* WReS₄, 2D sheet: GGA-PBEsol work function Φ 4.4 eV
* RhIn5 (space group Pmma), neutral N interstitial, 24-atom cell, Rh-rich: PET-MAD-S 1.6 (machine-learned potential) E_form 1.0 eV
* Pt₂S₂SeTe (space group Cm): r²SCAN (remark: doubtful: the average over energy may be far from the value at the Fermi level itself, and can even change the other way) electronic DOS in a window of about ±0.4 eV centered on the Fermi energy 0.175 states/eV per atom
* Sc₄CoNi₃ (space group P4/mmm), (110) surface, 6.6 Å thick: r²SCAN (remark: doubtful) surface energy 1.6 J m-2
* LaLuO₃ (space group P6₃/mmc), (112̄0) surface, 7.6 Å thick: TM IP 4.4 eV
* HfZrTi₃N₅ (space group R3m), carbon-on-nitrogen substitution (site 3 of 5), with 20% carbon: r2SCAN+SOC electronic DOS in a window of about ±0.4 eV centered on the Fermi energy 0.347 states/eV per atom
* SrPdF₆ (space group R3̄), sulfur-on-fluorine substitution, substituted fraction x = 1/24: r²SCAN M_tot per cell 1 μB, maximum spin magnetic moment on a single atom 0.559 μB
* Cs₂ScCl₅ (space group P4/mmm), selenium-on-chlorine substitution (6-fold site), substituted fraction x = 1/20: r²SCAN M_tot per cell 1.001 μB, maximum spin magnetic moment on a single atom 0.470 μB